Simulation summary

r2SCAN meta-GGA predicts that O-site N in amorphous In-Ga mixed oxide ([In]:[Ga] = 1:5) (site: O, original bonds: O–Ga 1.87 Å, O–Ga 1.94 Å, O–In 2.16 Å) (remark: a learned potential made the glass; not checked against measurements, and a related check on crystals missed; a single hole may be bound too weakly; one site in one model; includes a lasting rearrangement of the glass) has an E_CBM - E(0/1+) of 1.25 eV and an E(0/1+) - E_VBM of 0.79 eV.
DD-PBE0 gives N occupying the oxygen site in underdense a-InGaZnO4 (ρ = 5.24 g cm⁻³) (O site, original bond lengths 1.82 Å (Ga), 2.15 Å (In), 2.19 Å (In)) (remark: a learned potential made the glass; not checked against measurements, and a related check on crystals missed; one site in one model) an E_CBM - E(1-/1+) of 1.45 eV and an E(1-/1+) - E_VBM of 2.36 eV.
HSE06 hybrid DFT gives substitutional F at the O site in a-InGaZnO with In:Ga:Zn = 10:1:1 (O site, original bond lengths 1.84 Å (Ga), 2.04 Å (In), 2.14 Å (In)) (remark: a learned potential made the glass; not checked against measurements; one site in one model; includes a lasting rearrangement of the glass) an E_CBM - E(1-/1+) of -0.78 eV.
r2SCAN meta-GGA gives the O2 interstitial in amorphous In-Ga oxide with a cation ratio of In:Ga = 1:2 (site: beside a void, form at q = 0: triplet O2, metal bonds: none on either O) (remark: a learned potential made the glass; not checked against measurements, and a related check on crystals missed; one site in one model) an E_CBM - E(2-/0) of 0.86 eV, an E_CBM - E(1-/0) of 1.20 eV and an E_CBM - E(2-/1-) of 0.53 eV.
DD-PBE0 predicts that interstitial oxygen in amorphous indium gallium oxide (In:Ga = 2:1) (incorporated as peroxide when the defect charge is 0, one O forming bonds of 2.15 and 2.15 Å to In, the other of 1.93 Å to Ga and 2.30 Å to In) (remark: a learned potential made the glass; not checked against measurements, and a related check on crystals missed; a single hole may be bound too weakly; one site in one model) has an E_CBM - E(1-/0) of 0.29 eV, an E_CBM - E(2-/1-) of 1.42 eV, an E(1-/0) - E_VBM of 3.02 eV and an E(2-/1-) - E_VBM of 1.90 eV.
HISS gives O vacancy in amorphous In–Ga–Zn–O with a cation ratio In:Ga:Zn of 1:2:1 (171-atom cell, configuration 1) (remark: a learned potential made the glass; not checked against measurements) a (+2/0) charge transition level below the conduction band minimum, between the most stable site of each charge state of 0.14 eV.
HSE06 hybrid DFT gives interstitial O in amorphous Ga-Zn oxide (Ga:Zn = 1:5) (at a site where it rests at charge 0 as a peroxide ion, with O bonded to Zn at 2.03 Å, Zn at 2.04 Å, and O bonded to Zn at 1.90 Å, Zn at 2.16 Å) (remark: a learned potential made the glass; not checked against measurements, and a related check on crystals missed; a single hole may be bound too weakly; one site in one model) an E_CBM - E(1-/0) of 1.28 eV, an E_CBM - E(2-/1-) of 1.47 eV, an E(1-/0) - E_VBM of 1.25 eV and an E(2-/1-) - E_VBM of 1.06 eV.
HSE06 hybrid DFT predicts that interstitial oxygen in amorphous indium zinc oxide (In:Zn = 2:1) (at a site where it rests at charge 0 as a peroxide ion, with O bonded to In at 2.18 Å, In at 2.28 Å, In at 2.38 Å, In at 2.59 Å, and O bonded to In at 2.23 Å, In at 2.33 Å, In at 2.49 Å) (remark: a learned potential made the glass; not checked against measurements, and a related check on crystals missed; a single hole may be bound too weakly; one site in one model; a lower form of another sort isn't counted) has an E_CBM - E(1-/0) of 0.26 eV, an E_CBM - E(2-/1-) of 1.06 eV, an E(1-/0) - E_VBM of 1.62 eV and an E(2-/1-) - E_VBM of 0.83 eV.
HSE06 (relaxed in HSE06) predicts that O_i defect in amorphous In-Ga-Zn oxide, cation ratio In:Ga:Zn = 4:2:3 (at a site where it rests at charge 0 as a peroxide ion, with O bonded to Zn at 1.91 Å, Zn at 2.05 Å, and O bonded to In at 2.13 Å, In at 2.28 Å, In at 2.52 Å) (remark: a learned potential made the glass; not checked against measurements, and a related check on crystals missed; one site in one model) has an E_CBM - E(1-/0) of -0.45 eV, an E_CBM - E(2-/1-) of 1.08 eV, an E(2-/0) - E_VBM of 1.82 eV, an E(1-/0) - E_VBM of 2.59 eV and an E(2-/1-) - E_VBM of 1.06 eV.
HSE06 hybrid DFT predicts that O_i defect in amorphous In-Ga-Zn oxide, cation ratio In:Ga:Zn = 3:1:2 (site of a peroxide dumbbell at defect charge 0, one O lying 2.16 Å from Zn and 2.21 and 2.40 Å from two In, its partner 2.12 and 2.25 Å from two In) (remark: a learned potential made the glass; not checked against measurements, and a related check on crystals missed; a single hole may be bound too weakly; one site in one model; includes a lasting rearrangement of the glass) has an E_CBM - E(1-/0) of 0.49 eV, an E_CBM - E(2-/1-) of 1.27 eV, an E(1-/0) - E_VBM of 1.74 eV and an E(2-/1-) - E_VBM of 0.96 eV.
r2SCAN meta-GGA predicts that O_i defect in amorphous In-Ga-Zn oxide, cation ratio In:Ga:Zn = 1:3:6 (at a site where it rests at charge 0 as a peroxide ion, with O bonded to Zn at 1.97 Å, In at 2.19 Å, and O bonded to Ga at 1.86 Å, Zn at 2.13 Å, Zn at 2.23 Å) (remark: a learned potential made the glass; not checked against measurements, and a related check on crystals missed; the RPA puts such levels lower in energy; one site in one model) has an E_CBM - E(2-/0) of 1.04 eV.
HSE06 hybrid DFT gives substitutional N at the O site in a-InGaZnO with In:Ga:Zn = 2:3:1 (O site, originally CN = 4 with r(Ga–O) = 1.94, 2.06 Å and r(In–O) = 2.23, 2.37 Å) (remark: a learned potential made the glass; not checked against measurements, and a related check on crystals missed; a single hole may be bound too weakly; one site in one model) an E_CBM - E(0/1+) of 0.23 eV, an E_CBM - E(1-/0) of 1.32 eV, an E(0/1+) - E_VBM of 2.27 eV and an E(1-/0) - E_VBM of 1.19 eV.
dielectric-dependent range-separated hybrid r2SCAN gives Ge_BV_N centre in freestanding single-layer hexagonal BN (remark: the conduction band edge is a weakly bound state; such values missed their lab check) an E_CBM - E(0/1+) of 5.58 eV and an E_CBM - E(1-/0) of 1.63 eV.
DD-PBE0 predicts that interstitial oxygen in amorphous gallium zinc oxide (Ga:Zn = 2:1) (peroxide site, bond lengths at q = 0: O(1)–Ga 1.89 Å, O(1)–Zn 2.22 Å, O(2)–Ga 1.86 Å, O(2)–Zn 2.05 Å) (remark: a learned potential made the glass; not checked against measurements, and a related check on crystals missed; one site in one model) has an E_CBM - E(2-/0) of 2.21 eV and an E(2-/0) - E_VBM of 2.45 eV.
r2SCAN meta-GGA predicts that interstitial hydrogen in amorphous indium gallium oxide (In:Ga = 3:1) (mean over samples) (remark: a learned potential made the glass; not checked against measurements; the RPA puts such levels lower in energy) has an E_CBM − ε(+1/-1) for the lowest-energy site at each q (hydride only at q = -1) of -1.35 eV.
HSE06 (relaxed in HSE06) predicts that interstitial O in amorphous In-Ga-Zn oxide (In:Ga:Zn = 1:1:4) (at a site where it rests at charge 0 as a peroxide ion, with O bonded to Zn at 2.03 Å, Zn at 2.10 Å, Zn at 2.11 Å, and O bonded to Zn at 1.96 Å, In at 2.26 Å) (remark: a learned potential made the glass; not checked against measurements, and a related check on crystals missed; one site in one model) has an E_CBM - E(1-/0) of 0.39 eV, an E_CBM - E(2-/1-) of 1.16 eV, an E(2-/0) - E_VBM of 1.66 eV, an E(1-/0) - E_VBM of 2.05 eV and an E(2-/1-) - E_VBM of 1.27 eV.